{"formula": "O vacancy adjacent to the Si(001)/SiO2 interface in model 2", "case": "1.4 Å into the Si from interface 1, total charge 0, reaction: Si-Si + H2S → Si-SH + H-Si", "xc": "HISS", "remark": "one path at one site in one model; may include a change elsewhere in the stack; not checked against measurements", "energy of the initial state relative to the neutral site alone and H2S in the gas [eV]": 1.11, "energy of the transition state relative to the neutral site alone and H2S in the gas [eV]": 2.46, "energy of the final state relative to the neutral site alone and H2S in the gas [eV]": 0.5}
{"formula": "non-defect Si–Si bond near the interface of Si(001) covered by Si4O5N2", "case": "1.0 Å into the Si from interface 1, total charge 0, reaction: Si-Si + H2S → Si-SH + H-Si", "xc": "HISS", "remark": "one path at one site in one model; not checked against measurements", "energy of the initial state relative to the neutral site alone and H2S in the gas [eV]": 0.10, "energy of the transition state relative to the neutral site alone and H2S in the gas [eV]": 2.01, "energy of the final state relative to the neutral site alone and H2S in the gas [eV]": 0.8}